Task: estimate the r²SCAN+rVV10 with HSE06 band edges result for Mo_Ge in ordered GeSe0.75S0.25 (P-1) (ordered alloy, host site 2i (neighbors: 1 × S, 2 × Se, ⟨d⟩ = 2.53 Å)) (remark: less sure for a partly filled d or f shell).
Answer: transition level above valence band (+1/0) 0.68 eV, transition level below conduction band (+1/0) 0.77 eV, transition level above valence band (0/-1) 0.92 eV and transition level below conduction band (0/-1) 0.53 eV

Q: What does optB88-vdW//rev-vdW-DF2 give for Al(CH3)2 adsorbed on Al/Ni-terminated NiAl(110) precovered with 3.0 (EtCp) per nm² (1.64 nm² surface supercell) (remark: the same calculation in rev-vdW-DF2 missed its lab check on clean surfaces)?
A: The formation energy (against Al(s), CH4(g) and H2(g)) is 0.79 eV.

Task: estimate the r²SCAN+rVV10 result for the band of the bend of OH bonded to Si (mixed with the Si-O stretch of OH bonded to Si; motion of the slab's own bonds; the lower in wavenumber of 2 such; 2 modes per cell) at the reacting site before the step O-HfCl3* + Me2NNH2 → O-HfCl2(NHNMe2)* + HCl (earlier: HfCl4 binds at O-H and loses Cl as HCl) on Q³ α-cristobalite SiO2(101) surface (4.9 SiOH nm⁻²) (1.6 nm² supercell) (remark: such values missed their lab check in r2SCAN+rVV10; less sure, as it couples to atoms that were held).
Answer: harmonic wavenumber of the band's lowest mode 858 cm-1, harmonic wavenumber of the band's highest mode 869 cm-1, harmonic wavenumber (as seen by a field normal to the surface) 868 cm-1 and harmonic wavenumber (as seen by a field parallel to the surface) 860 cm-1

Task: estimate the BEEF-vdW on rev-vdW-DF2 geometries result for an ordered monolayer of the carboxylic acid C7H6O2 (R-COOH → RCOO* + ½ H2, R = phenyl) on bare Nb(110) (5.21 molecules per nm², 2 per cell) (remark: this kind of calculation missed its lab check; such changes were mostly too negative; a carboxylate has bent over, and binds through its carbon too).
Answer: change in work function on coating -0.92 eV

Q: What does LAK with a full core hole on r²SCAN geometries give for an O atom (neighbours Zn at 1.86 Å (which has 4 O), In at 2.07 Å (5 O), In at 2.09 Å (5 O); 1.98 Å from the defect) at an O vacancy (charge +2; the missing O was bonded to 2 In, 1 Ga and 1 Zn; nearest metals In at 2.5 Å, Zn at 2.5 Å, In at 2.6 Å, Ga at 3.1 Å and Ga at 3.1 Å) in amorphous In-Ga-Zn-O (In:Ga:Zn = 3:2:1) (convolved with a 1 eV broadening function, energies calibrated on the observed peak of ZnO) (remark: not checked against measurements; a learned potential made the glass)?
A: The peak cross-section of the O K-edge absorption (1st of 3 peaks) is 1.15 Mb, the peak cross-section of the O K-edge absorption (2nd of 3 peaks) is 0.92 Mb and the peak cross-section of the O K-edge absorption (3rd of 3 peaks) is 0.33 Mb.

Task: estimate the HSE result for Li_Al in ordered Ga0.125Al0.875N (Cm) (alloy with ordered site occupancy, 2a crystallographic site with 4 adjacent nitrogen atoms, 1.90 Å away on average, μi set to the energy per atom of each pure element) (remark: not checked against measurements).
Answer: formation energy with Fermi level at valence band top (charge +1) 6.23 eV and formation energy with Fermi level at valence band top (charge 0) 6.53 eV

Task: estimate the r²SCAN+rVV10 result for the band of the symmetric C-H stretch of CH3 bonded to C (one mode per cell) at the reacting site after the step N-H* + Si(nPr)(OMe)3 → N-Si(nPr)(OMe)2* + MeOH on β-Si3N4(0001) with 6.0 NH2 and 6.0 NH per nm² (1.5 nm² cell) (remark: not checked against measurements; the product may have lower forms).
Answer: infrared intensity (per cell, field normal to the surface) 3.3 km/mol

Task: estimate the HSE result for interstitial O near the interface of SiO2 on Si0.5Ge0.5(001) strained to Si (in Si0.5Ge0.5, 0.1 Å from interface 1, bonds to 2 Si in charge state 0, to 2 Si in charge state -2) (remark: one site in one model).
Answer: net spin moment (charge state 0) 0.00 μB, length of the O atom's shortest bond, to Si (charge state 0) 1.614 Å and intrinsic atomic orbital (IAO) charge of the O atom (charge state 0) -0.90 e

Task: estimate the LAK on r²SCAN geometries result for a Ga atom (bonded to 4 O; 2.29 Å from the defect) at interstitial H (charge -1; as a hydroxyl; nearest metals Ga at 2.3 Å, Ga at 2.3 Å, Ga at 2.7 Å, In at 2.8 Å and In at 2.9 Å) in amorphous In-Ga-Zn-O (In:Ga:Zn = 2:3:1) (remark: such values missed their lab check; a learned potential made the glass; metals trap two of the electrons, and in HSE06 such forms are almost never as stable as charge +1).
Answer: quadrupole coupling C_Q of ⁷¹Ga 18.2 MHz

Q: What does RPBE//r²SCAN+rVV10 give for the reaction BH3(g) + Cl* → BH2* + HCl(g) (exchange with a surface group; the two bonds swap partners) at a surface Ge atom on Cl-covered Ge(111) (1.25 nm² cell) (remark: not checked against measurements)?
A: The activation barrier (from the adsorbed state) is 1.81 eV, the transition-state energy (relative to the separated reactants) is 2.30 eV, the reverse barrier (from the adsorbed products) is 2.06 eV and the overall barrier (largest rise from any state to a later one, desorption included) is 2.30 eV.

Q: What does harmonic transition-state theory on r²SCAN+rVV10//rev-vdW-DF2 give for the reaction CH4* → CH3* + H* on Si-terminated IrSi(011) (axes b < a < c) precovered with 8.9 CH3 per nm² (1.57 nm² surface supercell) (remark: the same calculation in rev-vdW-DF2 missed its lab check on clean surfaces' barriers; the layer has a lower arrangement that the search missed; counts from the reactant's rearranged layer; the top may be too high, as its layer is in a higher form than the reactant's)?
A: The log10 of the backward rate constant in s⁻¹ (300 °C, per site at unit coverages) is -0.6 and the log10 of the reaction probability per collision from the gas (300 °C, if the layer doesn't block it) is -18.0.

Task: estimate the DD-RSH-CAM result for I on Sb's site in AlSb (F-43m) (remark: spin-orbit coupling matters here, and is left out; a charge may not be stable).
Answer: transition level above valence band (0/-2) 1.76 eV and transition level below conduction band (0/-2) 0.03 eV

Q: What does r²SCAN ΔSCF give for an O atom (of a hydroxyl; neighbours Ga at 1.85 Å (which has 4 O), Zn at 1.97 Å (4 O); H at 0.996 Å; 1.0 Å from the defect) at interstitial H (charge -1; as a hydroxyl; nearest metals Ga at 2.3 Å, Zn at 2.5 Å, Ga at 2.5 Å, Ga at 2.8 Å and Zn at 3.0 Å) in amorphous In-Ga-Zn-O (In:Ga:Zn = 1:1:2) (remark: a learned potential made the glass; metals trap two of the electrons, and in HSE06 such forms are almost never as stable as charge +1; includes a lasting rearrangement of the glass; without the cell's charged background, about 0.2 eV higher per unit of positive charge)?
A: The core-level O 1s binding-energy shift (relative to its element's mean in the defect-free film) is 1.14 eV.

Q: What does r²SCAN+rVV10 give for Hf0.5Zr0.5O2:Sr,Ta (6.25 and 12.5 cat%, respectively) in the monoclinic P21/c phase (no applied stress, one SQS realization with cell contents Hf13Zr13Ta4Sr2O64)?
A: The effective coordination number of Ta is 6.3, the mean bond length of Ta is 2.035 Å, the effective coordination number of Hf is 6.6, the mean bond length of Hf is 2.127 Å, the effective coordination number of Zr is 6.7 and the mean bond length of Zr is 2.140 Å.

Q: What does HSE06+D3(BJ) give for interstitial oxygen near the interface between amorphous SiO2 and monolayer MoS2 (on the amorphous SiO2 side of interface 2 at 7.8 Å, 1 O + 1 Si neighbours in the 0 state and 2 Si in the -2 state) (remark: one site in one model; a metastable level; this method missed its lab check)?
A: The transition level above valence band of amorphous SiO2 (-1/-2) is 3.56 eV and the transition level below conduction band of amorphous SiO2 (-1/-2) is 3.91 eV.

Q: What does rev-vdW-DF2//r²SCAN+rVV10 give for the reaction O-H* + SiH3(NiPr2) → O-SiH3* + HNiPr2 (first ligand exchange) on Si(111), with one OH on each top Si atom (1.15 nm² surface cell) (remark: r2SCAN+rVV10 missed its lab check on barriers)?
A: The activation barrier (from the adsorbed state) is 0.28 eV, the transition-state energy (relative to the separated reactants) is -0.27 eV, the reverse barrier (from the adsorbed products) is 0.77 eV and the overall barrier (largest rise from any state to a later one, desorption included) is 0.32 eV.